Calculated properties

silicon (111) with a full monolayer of CH<sub>3</sub>, one on each top-layer atom, etch step (*Si)3Si(CH3) + HF(g) + HF(g) → (*Si)3SiF + CH4(g) + HF(g) (HF replacing CH3, with a second HF as the proton's relay), 1.15 nm² cell; r²SCAN+rVV10; lower-bound value of the transition structure's imaginary frequency: 822 cm-1
Ge(111) surface with each topmost Ge atom bonded to one H atom, etch step (*Ge)GeBr3 + HF(g) + H2O(g) → *GeH + GeBr3F(g) + H2O(g) (HF breaking the last Ge-Ge back bond, with H2O as the proton's relay), 1.25 nm² cell; r²SCAN+rVV10; lower-bound value of the transition structure's imaginary frequency: 1092 cm-1
(0001) face of alpha-quartz SiO<sub>2</sub> bearing 9.7 fluorine atoms per square nanometer, etch step (*O)SiF3 + *Si-F → *O-*Si + SiF4(g) (SiF4 leaving, with a neighbour's F; once the site has reacted with 1 HF), 1.44 nm² cell; r²SCAN+rVV10 (remark: so low a frequency is only rough); lower-bound value of the transition structure's imaginary frequency: 92 cm-1
a-Si<sub>2</sub>N<sub>2</sub>O with coverages of 1.7 nm⁻² for NH<sub>2</sub>, 3.4 nm⁻² for OH and 3.4 nm⁻² for NH, etch step (*N)(*O)2Si(NH2) + HCl(g) → (*N)(*O)2SiCl + NH3(g) (HCl replacing NH2), at the Si that starts bonded to O at 1.63, O at 1.64, N at 1.71 and N at 1.72 Å, whose 1.71 Å bond breaks, 1.18 nm² cell; r²SCAN+rVV10 (remark: one patch of a glass that a learned potential made; one site of one small amorphous model; the saddle covers only a later part of the step; the surface is metastable, as it has a lower form; so low a frequency is only rough); lower-bound value of the transition structure's imaginary frequency: 50 cm-1